interstitial C near the interface between nitrided SiO2 and the polar faces of 4H-SiC, 5.6 Å into the amorphous SiO2 from interface 1, the Si face, (0001), of 4H-SiC against nitrided SiO2, bonded to 1 O + 1 Si at charge +2, bonded to 1 O + 2 Si at charge -1, Fermi level at the VBM of 4H-SiC, against graphite by hybrid DFT (HSE06) (remark: one site in one model; includes a wider rearrangement of the stack; not converged with the cell's size; not checked against measurements) -> formation energy (q = +2) 4.91 eV
monoclinic O2Zr (P21/c, monoclinic), point defect Fe_Zr, charge -2, spin 2, about C1 symmetry, nucleus: O with 2 Zr at 1.96 to 2.07 Å and 1 Fe at 2.09 Å, 2.09 Å from the atom with the most spin by hybrid DFT (HSE06) -> ¹⁷O A-tensor eigenvalue of smallest magnitude -8.41 MHz, ¹⁷O HFC principal value Aii (second largest in magnitude) -9.24 MHz, principal component of A(¹⁷O) with the largest absolute value -14.0 MHz, core spin-polarisation contribution to A_iso(¹⁷O) 0.95 MHz
one cadmium atom on an unsupported 1H-MoSe2 monolayer with a pair of selenium vacancies stacked directly above one another in the two faces, where it lands by r2SCAN+rVV10 (remark: this method missed its lab check) -> atom-to-midplane distance of the sheet 2.57 angstrom
4H-SiC (P63mc), interstitial Cr, 4H polytype, charge +1, 1 unpaired electron, no free-carrier scattering, 1e20 defects/cm³, averaged over directions by HSE06 (partly with r2SCAN force constants) + T-matrix and Boltzmann transport (remark: the same calculation in r2SCAN missed its lab check on dopants that give free carriers; the defect's scattering is probably a little low; leaves out scattering by the defect's spin or reorientation) -> thermal conductivity (lattice part, 200 K) 408 W m⁻¹ K⁻¹, thermal conductivity (lattice part, 400 K) 175 W m⁻¹ K⁻¹, thermal conductivity (lattice part, 600 K) 117 W m⁻¹ K⁻¹
zinc-blende Si0.5Ge0.5, point defect Cd_Si, an ordered alloy, charge 0, spin 1, about C3v symmetry, nucleus: Si with 4 Ge at 2.36 to 2.41 Å, 2.36 Å from the atom with the most spin, mean of 3 alike by PBEsol on HSE06 geometries (remark: the ground state is unsure; probably depends on the cell's size; the isotropic part lacks core polarization) -> A_iso(²⁹Si) 1.77 MHz, axial spin-dipolar term b of the ²⁹Si A-tensor (A∥ = a_iso + 2b) -0.61 MHz
bare Ir(111), O atom (bonded to C; O-C 1.18 Å; one of 4 alike) of intact adsorbed dicobalt hexacarbonyl tert-butylacetylene, coverage 0.63 per nm² by PBEsol ΔSCF on r2SCAN+rVV10 geometries (remark: not checked against measurements; partly dissociated, with a bond stretched by over 18%; at best metastable, as a reacted form is lower) -> ΔEB(O 1s) + Φ(adsorbate-free surface), relative to gaseous Co2(CO)6(HC≡CtBu), O bonded to C -2.87 eV
1L-NbOI2 (NbOI2-type), at +4% strain along the halogen-bridged axis with the other axis held, in a form with no polar shift, on the polar form's lattice by DFT-PBEsol (remark: not checked against measurements; it has no polar well) -> relative energy vs. the polar state 0.03 meV per 8-atom cell
migration of the B atom deeper into tetragonal WSi2 at its Si-terminated (112) surface, 1.2 B atoms/nm², from its most stable site on the surface to that up to 2.15 Å deep by rev-vdW-DF2 (remark: not checked against measurements; metastable, as a structure with a displaced host atom lies lower; not the effective barrier, as the route passes a lower minimum that would trap the atom) -> saddle-point energy relative to the initial site, ZPE not included 0.21 eV
GaN, N_i–B_Ga pair, charge -1, Cs symmetry, local vibrational mode: the 7th highest of 10, mostly of atoms other than the defect's B and N, in a phonon gap by DFT (r2SCAN) (remark: its lab check passed, but had no case like this) -> harmonic frequency 494 1/cm, harmonic wavenumber ν̃ after ¹¹B → ¹⁰B isotope substitution of the defect boron atom 497 1/cm, harmonic vibrational frequency with the defect's ¹⁴N replaced by ¹⁵N 493 1/cm
monoclinic HfO2, Zr_Hf–W_Hf pair, charge +1, spin 1/2, about C1 symmetry, nucleus: Hf with 7 O at 2.04 to 2.28 Å, 3.41 Å from the atom with the most spin by r2SCAN on HSE06 geometries (remark: hardly checked against measurements for such a metal; the isotropic part lacks core polarization) -> isotropic hyperfine coupling constant of ¹⁷⁷Hf 6.46 MHz, ¹⁷⁷Hf dipolar HFC A_dip (A∥ = A_iso + 2A_dip) 0.61 MHz
monoclinic (P21/c) Hf0.25Zr0.75O2 with Ga on 12.5% of the cation sites and compensating vacancies on 3.12% of the O sites, stress-free, one quasi-random Zr21Hf7Ga4O62 cell by DFT (LDA) (remark: not checked against measurements) -> smallest pseudocubic lattice constant 5.061 angstrom, intermediate pseudocubic lattice constant 5.119 angstrom, longest pseudocubic lattice constant 5.242 angstrom
the reactant complex of the gas-phase abstraction Cu(hfac)(vtms) + CH3 → Cu(Si(CH2)(CH3)2(CHCH2))(hfac) + CH4, doublet; hfac: hexafluoroacetylacetonate, vtms: vinyltrimethylsilane, SiC5H12 by ωB97X-D3(BJ) -> C–H separation for the bond that undergoes scission in the reaction 1.10 angstrom, Mayer bond order for the carbon–hydrogen bond that undergoes cleavage in the reaction 0.92, carbon–hydrogen distance for the bond that the reaction forms 3.51 angstrom, Mayer bond order (MBO) of the C–H bond created during the reaction 0.00